First-principles data

According to HSE06, Sr$_3$Th$_2$ZrP$_6$ (C2/m, No. 12) has a theoretical smallest direct gap of 1.00 eV, a theoretical electronic band gap E$_g$ with SOC included of 0.44 eV and a theoretical lowest direct bandgap including spin-orbit interaction of 0.89 eV.